Task: estimate the HSE result for La incorporated on the Hf sublattice in monoclinic hafnium(IV) oxide (net spin 1 μB at charge 0 and 0 μB at charge -1) (remark: such values missed their lab check).
Answer: effective phonon energy ħΩ in charge state 0, along the 0/-1 configuration coordinate 26 meV, E(q = -1, Req of q = 0) − E(q = -1, Req of q = -1) 1.55 eV, Huang–Rhys factor for lattice relaxation after the charge-state change 0 → -1, evaluated in charge state -1 48, effective phonon energy ħΩ in charge state -1, along the 0/-1 configuration coordinate 28 meV and FWHM at 0 K of the luminescence from electron capture by a centre of charge 0 0.61 eV

Q: What does transition-state theory with Eckart tunneling on ωB97M-V//ωB97X-D3(BJ) (ωB97X-V for some structures) give for the gas-phase conversion of Mo(N(CH3)2)4 to Mo(N(CH3)2)3(SiH3) by SiH4 with elimination of HN(CH3)2 (remark: not checked against measurements; needs a change of spin, so may be far slower)?
A: The decadic logarithm of the fraction of reactive collisions for the singlet pathway in the infinite-pressure limit at 100 °C is -20.9, the decadic logarithm of the fraction of reactive collisions for the singlet pathway in the infinite-pressure limit at 200 °C is -17.5, the decadic logarithm of the fraction of reactive collisions for the singlet pathway in the infinite-pressure limit at 300 °C is -15.1 and the decadic logarithm of the fraction of reactive collisions for the singlet pathway in the infinite-pressure limit at 400 °C is -13.4.

Task: estimate the GGA-PBEsol result for SrTiO3 perovskite ((110) film clamped to the lattice of SrNbO3, space group Cc, pseudocubic axes a ≤ b) (remark: the same calculation in r2SCAN+rVV10 missed its lab check; the cell is polar, so this may be a frozen ferroelectric's response; r2SCAN+rVV10 missed a lab check of how strain shifts anatase's soft mode; omits the quantum motion that keeps real SrTiO3 non-polar).
Answer: frequency of the soft mode polarized along a 95 cm⁻¹, soft-mode frequency (E ∥ b) 95 cm⁻¹, soft-mode frequency along the c axis 62 cm⁻¹, soft-mode fraction of the ionic dielectric tensor component ε_ion,aa 0.16, soft-mode share of the b-axis lattice permittivity 0.16 and soft-mode fraction of the ionic dielectric constant along c 0.30

Task: estimate the scalar-relativistic Hartree-Fock result for a two-atom system of uncharged Li and Ga in free space (lowest electronic state found, head-on collision, by centre-of-mass energy) (remark: not checked against measurements).
Answer: r_min at 1000 eV 0.2686 angstrom and r_min at 3000 eV 0.1596 angstrom